Simulation summary

trirutile-type Li2MoF6 in P42/mnm / PBEsol / formation enthalpy: -2.69 eV atom⁻¹
Ti2SiGe in P2/m, +1.5% biaxial strain in the (001) plane / PBEsol / d_max from Si to its first coordination shell: 2.905 Å / out-of-plane strain ε⊥ for the (001) orientation: -1.067 %
calcium dihydride in Fm-3m / PBE / formation enthalpy: -0.54 eV atom⁻¹ [lab value: CaH2 (Pnma): formation enthalpy -195 kJ/mol (single crystal, 298 K)]
SiMoN2 in P4/mmm / revTPSS / mean atomic volume: 9.9 Å³/atom
SnSi5C6 in Cm / TPSS (remark: doubtful: it includes the strain energy of another functional's geometry) / formation enthalpy: -0.12 eV atom⁻¹
YMnAs2 in P4/nmm / SevenNet-0 (machine-learned potential) / formation enthalpy: -0.83 eV atom⁻¹
In4GaAlN6 in Cm / PET-OMAD-S (machine-learned potential) / formation enthalpy: -0.30 eV atom⁻¹
dibismuth tritelluride in R-3m, +2% biaxial strain parallel to (0001), zero out-of-plane strain / r²SCAN+rVV10 / energy relative to the unstrained structure: 7.320 meV per atom / direction-averaged in-plane stress σip (positive for tension): 1.635 GPa
h-boron nitride, (0001) in-plane biaxial strain of +2% / rev-vdW-DF2 (remark: doubtful) / directionally averaged hole effective mass (harmonic mean): 1.183 mₑ / energy relative to the unstrained structure: 22.56 meV per atom
LaScAl2O6 in P-3m1, (10-10) in-plane biaxial strain of +0.5% / PET-OMat-S (machine-learned potential) / energy relative to the unstrained structure: 0.427 meV per atom / direction-averaged in-plane stress σip (positive for tension): 1.107 GPa
HfSnSe4 in P-3m1 / PBE+D3(BJ) / formation enthalpy: -0.85 eV atom⁻¹
LiSrLaZr3O9 in P3m1 / PBEsol / directionally averaged hole effective mass (harmonic mean): 1.562 mₑ
GaAlNBi in Pmm2 / LDA (remark: doubtful) / density of states within about 0.2 eV of the Fermi energy: 0.362 states/eV per atom
Zr3PtNi2Ga3 in P-62c / PBE / cell length a: 6.976 Å / lattice parameter c: 7.082 Å
Cs2CdPbBr6 in Fm-3m, (001) in-plane biaxial strain of +1% / PBEsol / mean atomic volume: 37.0 Å³/atom
ZrSn3S4Se4 in P3m1, (0001) in-plane biaxial strain of +2.4% / PBE+D3(BJ) / directionally averaged hole effective mass (harmonic mean): 0.282 mₑ / energy relative to the unstrained structure: 10.57 meV per atom / direction-averaged in-plane stress σip (positive for tension): 2.974 GPa
RbScCuN2 in P-4m2, +5.4% shear strain between [100] and [001] / MACE-MPA-0 (machine-learned potential) / energy relative to the unstrained structure: 0.968 meV per atom / τ_shear: 0.265 GPa
B2 InRh, with the lattice vectors of ZrRh / PBEsol / density of states within about 0.2 eV of the Fermi energy: 0.604 states/eV per atom / mean Fermi speed: 3.871 10⁵ m/s
SnPtS2Se2 in Pm, ε_[010] = +1.2%, uniaxial / PBE+D3(BJ) / d_max from S to its first coordination shell: 2.614 Å / average transverse strain: -0.618 %
Pb2HfTiO6 in I4/m / PBEsol / calculated lowest direct band-gap energy E_dir: 2.322 eV
Li2CoRhO4 in C2/m / PBE (remark: doubtful) / directionally averaged hole effective mass (harmonic mean): 6.589 mₑ
Ni6BSi2 in P-62m, (0001) in-plane biaxial strain of -0.5% / PBE+D2 / density of states within about 0.2 eV of the Fermi energy: 0.449 states/eV per atom
Cs3BrI2 in P4/mmm / LAK / effective mass of electrons: 0.50 mₑ
germanium carbide in P6_3/mmc, optimized from the NiAs prototype / r²SCAN+D3(BJ) / mean atomic volume: 10.4 Å³/atom
DyAlO3 in R-3c / HSE06 / calculated band-gap energy: 4.90 eV
ferroelectric orthorhombic hafnium(IV) oxide, ε_[010] = -1.6%, uniaxial / SCAN / calculated band-gap energy: 4.90 eV [lab value: unstrained HfO2 (amorphous): band gap 5.7 eV (electron energy loss spectroscopy)]
Zn2SnGeO6 in R3 / SevenNet-0 (machine-learned potential) / mean atomic volume: 11.1 Å³/atom
CdZnSe2 in P-4m2 / PET-MAD-S 1.6 (machine-learned potential) / mean atomic volume: 25.6 Å³/atom
AgCdVO4 in Pnma, ε_[001] = -3.6%, uniaxial / PBE+U / effective mass of electrons: 0.94 mₑ
HfMoC2 in R-3m / PBEsol / density of states within about 0.2 eV of the Fermi energy: 0.311 states/eV per atom / mean Fermi speed: 5.241 10⁵ m/s
TlGaF4 in I-4m2 / revPBE / directionally averaged hole effective mass (harmonic mean): 1.854 mₑ
RbKMg2F6 in P4/mmm, -1.6% biaxial strain in the (001) plane / PBEsol / mean atomic volume: 12.7 Å³/atom